Gd<sub>2</sub>O<sub>2</sub>Se (space group P-3m1, trigonal), (10-11) slab, 12.0 Å thick layer; r²SCAN (remark: doubtful: it includes the strain energy of another functional's geometry); surface energy per unit area: 1.59 J/m²